We ran TM on orthorhombic Co4 Cu3 Ni3 Pt2 [Pmm2, no. 25] (superlattice, 1/1 stacking) and found that its electronic density of states near the Fermi level (within about 0.4 eV) is 1.018 states/eV per atom, its degree of spin polarisation around EF is -63.37 % and its maximum local spin moment is 1.862 μB.
When AgInSe2 [Pmn21] is calculated with SCAN+rVV10, the electronic density of states near the Fermi level (within about 0.4 eV) is 0.072 states/eV per atom.
We ran MGGAC on rhombohedral V3 W1 Zr2 [R-3m, no. 166] and found that its electronic density of states near the Fermi level (within about 0.4 eV) is 1.396 states/eV per atom.
We ran r2SCAN meta-GGA on HfZr2AlN [Cmcm] and found that its electronic density of states near the Fermi level (within about 0.4 eV) is 0.518 states/eV per atom.
We ran mBEEF on tetragonal Fe2 Mo1 Pt4 W1 [P4/mmm, no. 123] (superlattice, 1/1 stacking) and found that its electronic density of states near the Fermi level (within about 0.4 eV) is 0.542 states/eV per atom, its degree of spin polarisation around EF is -23.47 % and its maximum local spin moment is 3.211 μB.
We ran HSE12 on hexagonal Fe1 Hf6 Se2 [P-62m, no. 189] and found that its electronic density of states near the Fermi level (within about 0.4 eV) is 0.331 states/eV per atom.
We ran DFT (PBEsol) on monoclinic Ba1 N2 [C2/c, no. 15] and found that its electronic density of states near the Fermi level (within about 0.4 eV) is 0.501 states/eV per atom.
We ran MVS on TiMoSe2Te2 [P3m1] and found that its electronic density of states near the Fermi level (within about 0.4 eV) is 0.389 states/eV per atom.
When Ni2Cu [P-3m1] is calculated with DFT (PBEsol), the electronic density of states near the Fermi level (within about 0.4 eV) is 1.296 states/eV per atom, the degree of spin polarisation around EF is -45.13 % and the maximum local spin moment is 0.447 μB.
We ran MS-PBEl on monoclinic Ir1 O4 Ru1 [P21, no. 4] (superlattice, 2/2 stacking) and found that its electronic density of states near the Fermi level (within about 0.4 eV) is 0.535 states/eV per atom.
We ran HSE06 hybrid DFT on TaRuCoAl [F-43m] and found that its electronic density of states near the Fermi level (within about 0.4 eV) is 0.239 states/eV per atom, its degree of spin polarisation around EF is 99.56 % and its maximum local spin moment is 1.472 μB.
When orthorhombic Mo1 N2 Ti1 V2 [Imm2, no. 44] is calculated with DFT-LDA, the electronic density of states near the Fermi level (within about 0.4 eV) is 0.674 states/eV per atom.
We ran BEEF-vdW on rhombohedral Cr1 Ge2 Mo1 O4 [R-3m, no. 166] (superlattice, 1/1 stacking) and found that its electronic density of states near the Fermi level (within about 0.4 eV) is 0.299 states/eV per atom, its degree of spin polarisation around EF is 14.53 % and its maximum local spin moment is 2.783 μB.
We ran DFT (PBEsol) on Sr4CdInSi2 [Pmm2] (2 + 2 superlattice) and found that its electronic density of states near the Fermi level (within about 0.4 eV) is 0.608 states/eV per atom.
We ran r2SCAN+SOC on HfZrW2Si2 [Fmm2] and found that its electronic density of states near the Fermi level (within about 0.4 eV) is 0.598 states/eV per atom.
When Y2Ir3Ga [R-3m] is calculated with r2SCAN meta-GGA, the electronic density of states near the Fermi level (within about 0.4 eV) is 0.589 states/eV per atom, the G_VRH is 66.58 GPa, the E_VRH is 177.3 GPa, the elastic stiffness constant C11 is 297.1 GPa, the elastic stiffness constant C12 is 105.2 GPa and the elastic stiffness constant C13 is 121.8 GPa.
We ran SCAN on hexagonal Ni6 Sb1 Sn1 [P-6m2, no. 187] (superlattice, 1/1 stacking) and found that its electronic density of states near the Fermi level (within about 0.4 eV) is 0.763 states/eV per atom.
We ran DFT (PBEsol) on In [R-3m] and found that its electronic density of states near the Fermi level (within about 0.4 eV) is 0.429 states/eV per atom.
When trigonal Cr1 N1 V1 [P-31m, no. 162] (superlattice, 2/2 stacking) is calculated with r2SCAN+rVV10, the electronic density of states near the Fermi level (within about 0.4 eV) is 0.868 states/eV per atom.
When SrPtSnSiGe [P4mm] (2 + 2 superlattice) is calculated with r2SCAN meta-GGA, the electronic density of states near the Fermi level (within about 0.4 eV) is 0.270 states/eV per atom.
When cubic Cu3 Li1 [Pm-3m, no. 221] is calculated with DFT (PBEsol), the electronic density of states near the Fermi level (within about 0.4 eV) is 0.297 states/eV per atom.
When YNi2In [Pmma] is calculated with HISS, the electronic density of states near the Fermi level (within about 0.4 eV) is 0.419 states/eV per atom.
When Mg4Ag6InHg [P21/m] (2 + 2 superlattice) is calculated with HSE06 hybrid DFT, the electronic density of states near the Fermi level (within about 0.4 eV) is 0.215 states/eV per atom.
We ran r2SCAN meta-GGA on fcc Ni and found that its electronic density of states near the Fermi level (within about 0.4 eV) is 1.186 states/eV per atom, its degree of spin polarisation around EF is -75.98 % and its maximum local spin moment is 0.804 μB. As measured, Ni (Fm-3m) has an ordered moment of 0.6 μB (fcc, for Ni, 0 K, neutron diffraction).